When MnP-type platinum monogermanide in #62 (reactions: hydrogen, pH: 0) is calculated with RPBE, the limiting potential of hydrogen evolution in RPBE is -0.21 V and the free energy of adsorbed H in RPBE is 0.21 eV.